Computed values

Q: What does r²SCAN give for Ga2Y3Si2 (space group C2/m, No. 12)?
A: The Y 4d PDOS at EF (states/eV/Y atom) is 0.76, the Ga 4s PDOS at EF (states/eV/Ga atom) is 0.027, the Ga 4p PDOS at EF (states/eV/Ga atom) is 0.16 and the Si 3p PDOS at EF (states/eV/Si atom) is 0.21.

Q: What does r²SCAN give for Al3Dy (space group P63/mmc, No. 194)?
A: The reflectance at 450 nm is 60 %, the reflectance at 550 nm is 59 %, the reflectance at 633 nm is 59 % and the reflectance at 650 nm is 59 %.

Task: estimate the r²SCAN result for ordered PtSe0.5S0.5 (space group P-4m2, No. 115).
Answer: G-modulus 29.6 GPa, E 82.5 GPa, negative ratio of transverse to axial strain 0.39, crystal density 10.3 g/cm³, modulus of hydrostatic compression 121 GPa and universal elastic anisotropy index 3.4

Q: What does r2SCAN+rVV10 give for SbTe3 (space group Pmmm, No. 47)?
A: The CIE 1976 lightness is 96, the CIELAB red-green coordinate a* is 0.00, the color parameter b* is 0.00 and the CIE 1976 a,b chroma is 0.00.

Task: estimate the HSE06 result for CsK2Na3Cl6 (space group C2/m).
Answer: calculated bandgap energy 6.24 eV

Q: What does HSE06 give for Sc2O2S (space group P-3m1, No. 164)?
A: The calculated minimum direct band gap is 3.93 eV and the bandgap calculated with spin–orbit coupling (SOC) is 3.16 eV.

Task: estimate the r²SCAN result for W2La2Si2C (space group C2/m, No. 12).
Answer: elastic stiffness constant C46 3.7 GPa

Task: estimate the r2SCAN+rVV10 result for NaCaNpCl6 (space group P-31c).
Answer: μ_Np 3.68 Bohr magnetons